| crystal | symmetry | method | volume [Å³ per atom] |
|---|---|---|---|
| AgSb3O6 | P2/m, no. 10 | DFT-PBEsol | 14.9 |